At the rev-vdW-DF2 level, the band of the Si-O stretch of OH bonded to Si (the lower in wavenumber of 2 such; one mode per cell) on α-quartz SiO2(0001) (9.7 geminal silanols nm⁻²) (cell area 1.4 nm²) (remark: not checked against measurements; less sure, as it couples to atoms that were held) shows an IR intensity per cell with the field normal to the surface of 410 km/mol.
According to HSE06-D3(BJ), the band of the symmetric N-C stretch of CH3 bonded to N (the lower in wavenumber of 2 such; one mode per cell) at the reacting site after the step Hf(NMe2)4 → Hf(NMe2)3* + NMe2* on bare AlN(10-10) (0.9 nm² cell) (remark: not checked against measurements; this method's intensities are noisy here, and weak ones by twofold or more; the product may have lower forms) has an IR intensity per cell with the field normal to the surface of 2.7 km/mol.
At the DFT (PBEsol) level, the band of the symmetric N-H stretch of NH2 bonded to Si (one mode per cell) at the reacting site before the step N-H* + N-HfCl3* → (N)2HfCl2* + HCl (earlier: HfCl4 binds at N-H and loses Cl as HCl) on β-Si3N4(0001) with 6.0 NH2 and 6.0 NH per nm² (1.5 nm² cell) (remark: not checked against measurements) shows an IR intensity per cell with the field normal to the surface of 5.5 km/mol.
At the DFT (PBEsol) level, the band of the symmetric stretch of H bonded to Hf and Si (mixed with the antisymmetric stretch of H bonded to Hf and Si; 2 modes per cell) at the reacting site after the step O-H* + SiH3(NSi2H6) → O-SiH3* + disilazane on hydroxylated monoclinic HfO2(-111) with terminal and bridging OH densities of 2.3 and 2.3 nm⁻² respectively (cell area 1.3 nm²) (remark: not checked against measurements; the product may have lower forms) shows an IR intensity per cell with the field normal to the surface of 84 km/mol.
At the rev-vdW-DF2 level, the band of the bend of OH bonded to In and Zn (the higher in wavenumber of 2 such; one mode per cell) at the reacting site before the step O-H* + O-SiH2(NHtBu)* → (O)2SiH2* + tBuNH2 (earlier: SiH2(NHtBu)2 binds at O-H and loses NHtBu as tBuNH2) on amorphous InGaZnO4 slab bearing 6.9 OH per square nanometer of surface (cell area 1.2 nm²) (remark: not checked against measurements; one small patch, and a learned potential made the glass) shows an IR intensity per cell with the field normal to the surface of 0.1 km/mol.
According to rev-vdW-DF2, the band of the Al-C stretch of CH3 bonded to Al (mixed with the rock of CH3 bonded to Al; one mode per cell) at the reacting site after the step AlMe3 → AlMe2* + Me* on bare Ru(0001) surface (cell area 1.0 nm²) (remark: not checked against measurements; the product may have lower forms) has an IR intensity per cell with the field normal to the surface of 13 km/mol.
According to DFT (PBEsol), the band of the antisymmetric Si-C stretch of CH3 bonded to Si (mixed with the rock of CH3 bonded to Si; 2 modes per cell) at the reacting site after the step Si-H* + SiMe3(NMe2) → Si-SiMe3* + HNMe2 on H-passivated Si(110) surface with one H bonded to each top-layer Si (cell area 1.3 nm²) (remark: not checked against measurements; the product may have lower forms; rough, from few k-points) has an IR band intensity per simulation cell (sum over both field directions parallel to the surface) of 9.6 km/mol.
According to rev-vdW-DF2, the band of the rock of CH2 bonded to C and Si (mixed with the rock of CH3 bonded to C; rock of CH2 bonded to two C; the higher in wavenumber of 2 such; one mode per cell) at the reacting site after the step O-H* + Si(nPr)Cl3 → O-Si(nPr)Cl2* + HCl on hydroxylated α-Al2O3(0001), with 15.3 bridging OH per nm² (1.4 nm² cell) (remark: not checked against measurements; the product may have lower forms) has an IR intensity per cell with the field normal to the surface of 2.5 km/mol.